* Sr3AlSb3 [Cmce, orthorhombic], substitutional magnesium impurity at the aluminum site (Mg_Al): r2SCAN+rVV10 with HSE06 band edges (-/0) acceptor level above the valence band 0.03 eV, (-/0) acceptor level below the conduction band 1.00 eV
* ordered Mg0.2Zn0.8S [P3m1, trigonal], zinc-on-sulfur antisite defect (Zn_S), site 1b at 1/3 2/3 0.82: r2SCAN with HSE06 band edges (+/2+) double donor level above the valence band 1.69 eV, (+/2+) double donor level below the conduction band 1.77 eV, (0/+) donor level above the valence band 2.00 eV, (0/+) donor level below the conduction band 1.45 eV, (-/0) acceptor level above the valence band 2.88 eV, (-/0) acceptor level below the conduction band 0.57 eV
* 8H-silicon carbide [P6_3mc, hexagonal], substitutional cobalt impurity at the silicon site (Co_Si), site 2b at 1/3 2/3 0.12: r2SCAN with HSE06 band edges (0/+) donor level above the valence band 1.35 eV, (0/+) donor level below the conduction band 1.30 eV, (-/0) acceptor level above the valence band 1.79 eV, (-/0) acceptor level below the conduction band 0.87 eV, (2-/-) double acceptor level above the valence band 2.27 eV, (2-/-) double acceptor level below the conduction band 0.39 eV
* α-aluminum oxide [R-3c, rhombohedral], carbon-gallium pair (C_Al–Ga_Al): hybrid DFT (HSE06) (2+/3+) triple donor level above the valence band 0.24 eV, (2+/3+) triple donor level below the conduction band 7.86 eV, (+/2+) double donor level above the valence band 0.65 eV, (+/2+) double donor level below the conduction band 7.45 eV
* ScInO3 [R-3, rhombohedral], oxygen vacancy (V_O): DD-RSH-CAM (remark: further charges may be stable) (+/2+) double donor level above the valence band 3.58 eV, (+/2+) double donor level below the conduction band 2.34 eV, (0/+) donor level above the valence band 3.70 eV, (0/+) donor level below the conduction band 2.23 eV
* Cu2SiTe3 [Cc, monoclinic], copper-on-silicon antisite defect (Cu_Si): r2SCAN+rVV10 with HSE06 band edges (remark: further charges may be stable) (3-/2-) triple acceptor level above the valence band 0.72 eV, (3-/2-) triple acceptor level below the conduction band 0.16 eV
* zinc-blende cadmium telluride [F-43m, cubic], substitutional cobalt impurity at the cadmium site (Co_Cd): r2SCAN+rVV10 with HSE06 band edges (-/0) acceptor level above the valence band 1.43 eV, (-/0) acceptor level below the conduction band 0.14 eV
* Ti2O(PO4)2 [P-1, triclinic], substitutional nitrogen impurity at the oxygen site (N_O), site 2i at 0.1 0.24 0.21: r2SCAN with HSE06 band edges (0/+) donor level above the valence band 1.31 eV, (0/+) donor level below the conduction band 3.49 eV, (-/0) acceptor level above the valence band 2.13 eV, (-/0) acceptor level below the conduction band 2.67 eV